Calculated properties

rev-vdW-DF2 run on adsorbed SiCl3N(CH3)2 on the Ni-terminated (100) surface of δ-Ni2Si (axis convention b < a < c) (remark: this method missed its lab check) finished: adsorption energy ΔE_ads (exothermic negative) = -1.44 eV, formation energy referenced to gas-phase CH4, NH3, SiH4, HCl and H2 = -2.53 eV
r2SCAN run on Al2O3 [R-3c], corundum-type structure, in biaxial tension in (11-20), equal strains in the plane, free along its normal (remark: past the first instability in r2SCAN) finished: mean in-plane Cauchy stress at a biaxial strain of 10% = 32.9 GPa, mean in-plane Cauchy stress at a biaxial strain of 12% = 33.7 GPa, mean in-plane Cauchy stress at a biaxial strain of 14% = 33.1 GPa, mean in-plane Cauchy stress at a biaxial strain of 16% = 31.2 GPa
r²SCAN molecular dynamics run on H/Si(100) at a coverage of 5.1 nm⁻² (substrate initially bare with p(2×2) buckled dimers), recoil ejection of SiH from the surface, 9.696 eV center-of-mass recoil of SiH along the outward normal, with its Si atom 1.39 Å below the highest atom and 3 Si-Si bonds to the substrate, cell area 1.18 nm², T = 0 K, one trajectory finished: maximum restoring force on SiH = 4.74 eV/Å, Δz of SiH at F_max = 1.14 Å, emission angle θ with respect to the surface normal as the SiH comes clear = 47 degrees, lateral kinetic energy of SiH as it clears the surface = 0.67 eV, rovibrational kinetic energy of SiH as it clears the surface = 0.19 eV, slab kinetic energy at the moment of SiH escape = 0.69 eV
ωB97M-V//r²SCAN+rVV10 run on amorphous SiO2 with 4.1 OH per 100 Å² of surface, reaction O-[C3H9Si]* + HfCp2Cl2 → O-Hf(C5H5)2Cl* + [C3H9Si]Cl (HfCp2Cl2 = dichlorobis(cyclopentadienyl)hafnium) at a full inhibitor layer of (dimethylamino)trimethylsilane (bound by SiMe3(NMe2) + H* → SiC3H9* + C2H7N; 2.8 per nm²), 1.45 nm² supercell (remark: not checked against measurements; one patch of a glass that a learned potential made; the slab has a lower form) finished: ΔE, separated reactants → adsorbed products = -0.05 eV, ΔE_r for non-interacting reactants going to non-interacting products = 0.21 eV
r²SCAN+rVV10 run on parallel InSe homobilayer undergoing a sliding-induced stacking transition from AbbA BccB to AbbA CaaC, +4% in-plane biaxial strain, sites labeled bottom to top, uppercase for anions and lowercase for cations (remark: not checked against measurements) finished: FK-model line energy of a shear stacking boundary = 0.706 eV/nm, formation energy of a tensile domain wall within the FK model = 1.128 eV/nm, tensile soliton width (Frenkel-Kontorova model) = 4.94 nm
r²SCAN ΔSCF on r²SCAN+rVV10 geometries run on pristine Mo(110), Si atom (bonded to H, and to 3 Mo of the surface) of intact adsorbed Si2H6, coverage = 0.89/nm2 (remark: not checked against measurements; partly dissociated, with a bond stretched by over 18%; at best metastable, as a reacted form is lower) finished: binding-energy shift ΔE_B of the Si 2p3/2 level from that of Si bound to 3 H and one Si in gaseous Si2H6 after addition of the adsorbate-free surface's work function φ = -2.06 eV, initial-state (IS) contribution to the Si 2p3/2 core-electron binding energy (CEBE) shift from Si coordinated by 3 H and one Si in gaseous Si2H6, corrected by adding the adsorbate-free substrate's work function = 1.14 eV, final-state term of the Si 2p3/2 CLS (ref. Si bound to 3 H and Si in Si2H6 gas, adsorbate-free surface WF added) = -3.20 eV
harmonic transition-state theory on rev-vdW-DF2 run on loss of one H atom from adsorbed AlH2I to the Al/Ni-terminated NiAl(110) surface, leaving AlHI* and H* (remark: this method missed its lab check on barriers) finished: log10 k_f(200 °C) in s⁻¹ = 13.0, log10 k_f(300 °C) in s⁻¹ = 13.1, log10 k_f(400 °C) in s⁻¹ = 13.1, log10 of the reverse rate coefficient in s⁻¹ per surface site at 300 °C, for unit coverages of the reacting species = 10.5, log10 of the reaction probability per gas-surface collision at 300 °C = 0.0
HISS run on Ge dangling bond back-bonded to three Ge atoms near the nitrided GeO2/Ge(001) interface, z = 0.9 Å into Ge, with z = 0 at interface 1 (remark: one site in one model; one charge is only metastable; the same calculation in HSE06 failed its lab check on Si and SiC) finished: (+1/0) charge transition level above the Ge VBM = -0.35 eV
RPBE on r²SCAN+rVV10 geometries run on short-circuited W(110)/Pca2_1-Hf0.5Zr0.5O2(001)/W(110) heterostructure, 8 cation planes thick, ordered alloy, bcc W strained to fit the film, abrupt single-domain model, polarization counted from cubic fluorite, with 1/2 O removed and 1/2 F added for each outermost cation at its top interface, polarized away from the top interface (remark: not checked against measurements; includes any change in the interface's reconstruction) finished: energy change from the stoichiometric interface (relative to O2 and F2 at 0 K, uncorrected) = 0.37 eV per O replaced
PW6B95-D3(BJ)//ωB97X-D3(BJ) run on the reactant complex of the gas-phase reaction Al(CH3)3 + Si(OH)(CH3)(OSiH3)2 → Al(OSi(CH3)(OSiH3)2)(CH3)2 + CH4, singlet; second reactant: a molecular model of a silanol beside a methyl; surface modeled: a low-k organosilicate (remark: not checked against measurements) finished: ΔH(298 K) relative to separated reactants = -79.4 kJ/mol
PBEsol ΔSCF on r²SCAN+rVV10 geometries run on pristine W(110), C atom (bonded to 3 H and N; one of 3 alike) of intact adsorbed NMe3, coverage = 0.88/nm2 (remark: its lab check passed, but had no case like this) finished: C 1s XPS peak position on a Fermi-referenced binding-energy scale calibrated with one measured line = 285.60 eV
r2SCAN run on a-InGaZnO (In:Ga:Zn = 3:2:1), O atom (bonded to 2 In and 1 Ga; 3.01 Å from the defect) at an O vacancy (charge +2; the missing O was bonded to 2 In, 1 Ga and 1 Zn; nearest metals Zn at 2.5 Å, In at 2.8 Å, Ga at 2.8 Å, In at 3.3 Å and In at 3.5 Å) (remark: not checked against measurements; a learned potential made the glass; includes a lasting rearrangement of the glass; without the cell's charged background, about 0.2 eV higher per unit of positive charge; with the core hole its sign may differ) finished: O 1s binding energy shift without final-state effects, relative to the O average in the defect-free film = 0.21 eV, O 1s binding energy shift in the initial-state approximation, relative to the same atom without the defect = 0.07 eV
HSE06-D3(BJ)//r²SCAN+rVV10 run on amorphous HfO2 with 6.7 OH per 100 Å² of surface, reaction C3H7Cl2Si* + H* → C3H8 + Cl2Si* at a full inhibitor layer of trichloro(propyl)silane (bound by Si(nPr)Cl3 + H* → SiC3H7Cl2* + HCl; 2.5 per nm²), 1.19 nm² supercell (remark: r2SCAN+rVV10 missed its lab check on layers' densities and losses; a lower path may exist; one patch of a glass that a learned potential made) finished: activation energy barrier = 2.53 eV
PBE0-D3(BJ) run on gaseous NbF4 finished: static dipole moment = 0.00 D, HOMO eigenvalue = -6.53 eV, calculated HOMO–LUMO energy gap = 3.97 eV, E_ZPE = 21.6 kJ/mol, S⦵ at 298 K = 336 J/(mol K)
PBE0-D3(BJ)//ωB97X-D3(BJ) run on gaseous Mo(OMe)3, name: trimethoxomolybdenum finished: electronic energy of the S = 1/2 state relative to the S = 3/2 state = 0.58 eV
PBE0-D3(BJ)//ωB97X-D3(BJ) run on gaseous MoO2Cl(NH2), name: amidochlorodioxomolybdenum (remark: not checked against measurements) finished: vertical IE = 10.73 eV, adiabatic ionization potential = 10.27 eV, vertical electron affinity = 0.80 eV
rev-vdW-DF2 run on loss of one H atom from adsorbed CH3CH2OH to the Ir(111) surface, leaving CH2CH2OH* and H* (remark: not checked against measurements) finished: reaction energy at infinite separation of the adsorbed species = -0.23 eV
r2SCAN run on a-InGaZnO (In:Ga:Zn = 1:1:4), Zn atom (neighbours O at 1.93, 1.93 and 2.04 Å; nearest metal Zn at 2.95 Å; 1.99 Å from the defect) at an O vacancy (charge +1; the missing O was bonded to 2 In and 2 Zn; nearest metals In at 1.7 Å, Zn at 2.0 Å, Zn at 2.3 Å, Ga at 3.0 Å and In at 3.1 Å) (remark: a learned potential made the glass; this form is never the stable one in HSE06) finished: s-projected atomic spin population (PAW sphere) = 0.015 electrons, α minus β p-electron population in the atom's PAW sphere = 0.021 electrons, l = 2 spin population in the atom's PAW augmentation sphere = 0.014 electrons
rev-vdW-DF2 run on C15 HfZn2 [Fd-3m] (remark: not checked against measurements) finished: formation enthalpy = -0.21 eV per atom
LAK on r²SCAN geometries run on a-InGaZnO (In:Ga:Zn = 1:2:1), Ga atom (bonded to 4 O; 3.56 Å from the defect) at interstitial H (charge -1; as H on metal; nearest metals Zn at 1.6 Å, In at 2.2 Å, Ga at 2.2 Å, Ga at 3.3 Å and Zn at 3.6 Å) (remark: such values missed their lab check; a learned potential made the glass; usually not the lowest form at this charge; includes a lasting rearrangement of the glass) finished: ⁷¹Ga NMR quadrupolar coupling parameter C_Q = -17.7 MHz
r²SCAN+rVV10 run on clean m-ZrO2(-111), F atom (bonded to 2 Zr of the surface) of reacted hexafluorobutadiene (split into C4F4 (on O and Zr) and 2 × F (on Zr)), coverage = 0.75/nm2 (remark: other products may be lower) finished: d_min(F_ads–Zr_surf) = 2.10 Å, distance from F to the farthest surface Zr atom bonded to it = 2.46 Å, vertical distance above the highest heavy atom of the adsorbate-free surface = 0.2 Å
ωB97X-D3(BJ) run on gaseous Rh(MeCp)(C4H6), name: (butadiene)(methylcyclopentadienyl)rhodium finished: q_Hirshfeld(Rh) = 0.34 e, sum of Hirshfeld atomic charges over the MeCp ligand = -0.12 e, Hirshfeld charge on the butadiene ligand = -0.21 e
LAK on r²SCAN geometries run on SiGe (F-43m) with B on 0.926% of the Si sites (2.2×10²⁰ cm⁻³), ordered alloy, periodic array of neutral dopants, at the undoped r2SCAN lattice, no spin-orbit coupling (remark: not checked against measurements) finished: depth of E_F below the valence-band edge for rigid undoped-host bands with the same hole count = 0.134 eV, N(E_F) of the undoped host with rigid bands at the same hole concentration = 2.5e+21 per eV per cm³
HSE06 run on O vacancy with added H near the interface of SiO2 on the polar faces of 4H-SiC, 0.9 Å from interface 1 on the amorphous SiO2 side, Si-face (0001) 4H-SiC/SiO2 interface (remark: one site in one model; the passivant doesn't stay bonded at the defect; this method missed its lab check) finished: (+1/0) charge transition level above the VBM of 4H-SiC = 1.69 eV, (0/-1) charge transition level above the VBM of 4H-SiC = 2.56 eV
HSE06 run on monoclinic (P21/c) ZrO2 where Ga and Sc occupy 6.25% and 6.25% of the cation sites and compensating vacancies occupy 3.12% of the O sites, zero pressure, one Zr28Ga2Sc2O62 SQS finished: one third of the trace of the static dielectric tensor at fixed strain = 19.4, minimum principal value of the static relative permittivity tensor at fixed strain = 17.0, median principal value of the static relative permittivity tensor, constant strain = 20.0, greatest principal value of the static relative permittivity tensor at zero strain change = 21.2
r2SCAN run on Ba1 O3 Ti1 [P4mm], tetragonal perovskite structure, in tension along [001], other stresses relaxed (remark: in r2SCAN the structure is unstable, or nearly so, even before it's strained; the structure may change to another form before the highest stress) finished: E_strain at tensile strain ε = 55% = 322.6 meV per atom, E_strain at tensile strain ε = 57.5% = 355.6 meV per atom
PBE0-D3(BJ)//ωB97X-D3(BJ) run on dissociative electron ionisation of isolated Sn(OH) (products: Sn⁺, OH, 2 e⁻) (remark: not checked against measurements) finished: thermochemical threshold at 0 K = 10.79 eV
HSE06 run on H interstitial near the amorphous HfO2/amorphous InGa3Zn2O8 interface, 3.8 Å from interface 2 in a-HfO2, bonded to 1 O for q = +1 and to 3 Hf for q = -1 (remark: one site in one model; one charge is only metastable; this method missed its lab check; includes rebonding) finished: vertical trap level E_T − E_V(a-InGa3Zn2O8) for charge 0 → +1 = 0.81 eV, Franck-Condon shift in the final state of the 0 → +1 charge transition = 4.72 eV, 1D configuration coordinate offset ΔQ, charge states +1/0 = 6.8 amu^½ Å
HSE06 on r²SCAN+rVV10 geometries run on lanthanum-doped zinc blende Al0.83Sc0.17N, 2.08 at.% on the cation sublattice, zero pressure, one Al39Sc8LaN48 SQS (remark: not checked against measurements) finished: E − E_wz = 78.8 meV per formula unit
HSE06 ΔSCF run on HfO2/SiO2 on Si(001), O atom (bonded to 2 Si at 1.61 to 1.64 Å with an angle of 147°; 2.6 Å into the amorphous SiO2 from the Si/SiO2 interface at the channel's lower face) in a stack (remark: atoms' shifts narrowly missed their lab check; one small model of the interface) finished: O 1s binding energy minus its mean inside the amorphous SiO2 on the top side of the channel = 0.00 eV
r²SCAN+rVV10 run on monoclinic ZrO2 (space group P21/c) with 6.25% Ce on the cation sublattice, the dopants stacked plane by plane in adjacent cation planes perpendicular to the c axis of the polar phase, Zr30Ce2O64 cell at its equilibrium lattice parameters (remark: not checked against measurements) finished: average high-frequency dielectric constant ε_∞ = 5.01
ωB97X-D3(BJ) run on product complex of the gas-phase ligand exchange Mo(CH2CHCH2)Cp(CO)2 + AlH3 → MoHCp(CO)2 + AlH2(CH2CHCH2), multiplicity: singlet finished: S − ΣS(free reactants) at 298 K, 1 bar = -129.8 J/(mol K), molybdenum–aluminum interatomic distance for the additional bond joining the reactants = 2.63 Å, bond order (Mayer) of the additional Mo···Al bonding interaction between the reactants = 0.47, molybdenum–hydrogen interatomic distance for the additional bond joining the reactants = 1.78 Å, bond order (Mayer) of the additional Mo···H bonding interaction between the reactants = 0.48, Hirshfeld group charge Q of the atoms originating from the first reactant = 0.00 e